First-principles data

Compound	Space group	System	Method	Remark	Result
hexagonal boron nitride	-	C atom occupying a N lattice site, at the measured lattice, charge 0, spin 1/2, about D3h symmetry, nucleus: C with 3 B at 1.51 Å, part of the defect and with the most spin	PBEsol on HSE06 geometries	-	¹³C isotropic hyperfine parameter a_iso 20.2 MHz; ¹³C anisotropic hyperfine parameter b (A∥ = a + 2b) 46.8 MHz; Voronoi spin population of the atom 0.523 electrons
4H-carborundum	-	Ti at an interstitial site, 4H polytype, charge 0, spin 1, about Cs symmetry, nucleus: C with 4 Si at 1.83 to 1.98 Å and 1 Ti at 2.13 Å, 2.13 Å from the atom with the most spin	hybrid DFT (HSE06)	the ground state is unsure	¹³C isotropic hyperfine parameter a_iso -3.68 MHz; ¹³C anisotropic hyperfine parameter b (A∥ = a + 2b) -1.89 MHz; Voronoi spin population of the atom 0.123 electrons; spin-up minus spin-down p occupation in the atom's PAW sphere 0.041 electrons
C	Fd-3m	As on C's site next to a vacancy of C, charge +1, spin 1, about D3d symmetry, nucleus: C with 4 C at 1.51 to 1.56 Å, 1.51 Å from the atom with the most spin, mean of 12 alike	r²SCAN on HSE06 geometries	in a test radical the isotropic part was over 25% off the all-electron value	¹³C isotropic hyperfine parameter a_iso -2.15 MHz; ¹³C anisotropic hyperfine parameter b (A∥ = a + 2b) 1.00 MHz
zincblende Si0.5Ge0.5	F-43m, no. 216	defect pair of a C atom occupying a Si lattice site and a Si-site vacancy, an ordered alloy, charge +1, spin 1/2, about Cs symmetry, nucleus: C with 4 Ge at 2.07 to 2.09 Å, part of the defect, 2.07 Å from the atom with the most spin	PBEsol on HSE06 geometries	sensitive to the k-mesh	¹³C isotropic hyperfine parameter a_iso 24.5 MHz; ¹³C anisotropic hyperfine parameter b (A∥ = a + 2b) 4.34 MHz; Voronoi spin population of the atom 0.050 electrons
α-quartz silicon dioxide	P3221, no. 154	defect pair of a C atom occupying a Si lattice site and a C atom occupying a Si lattice site, charge +1, spin 1/2, about C1 symmetry, nucleus: C with 3 O at 1.20 to 1.34 Å, part of the defect, 2.62 Å from the atom with the most spin	r²SCAN on HSE06 geometries	in a test radical the isotropic part was over 25% off the all-electron value	¹³C isotropic hyperfine parameter a_iso -0.27 MHz; ¹³C anisotropic hyperfine parameter b (A∥ = a + 2b) 0.90 MHz
beta-trisilicon tetranitride	P63/m, no. 176	defect pair of a C atom occupying a Si lattice site and a P atom occupying a Si lattice site, charge 0, spin 1/2, about C1 symmetry, nucleus: C with 3 N at 1.44 to 1.46 Å, part of the defect and with the most spin	DD-PBE0 on HSE06 geometries	-	¹³C isotropic hyperfine parameter a_iso 174 MHz; ¹³C anisotropic hyperfine parameter b (A∥ = a + 2b) 78.6 MHz; Voronoi spin population of the atom 0.652 electrons
monoclinic gallia	-	C at an interstitial site, charge +3, spin 1/2, about Cs symmetry, nucleus: C with 3 O at 1.35 to 1.37 Å, part of the defect and with the most spin	DD-PBE0 on HSE06 geometries	this charge is never the stable one	¹³C isotropic hyperfine parameter a_iso 337 MHz; ¹³C anisotropic hyperfine parameter b (A∥ = a + 2b) 65.0 MHz; Voronoi spin population of the atom 0.582 electrons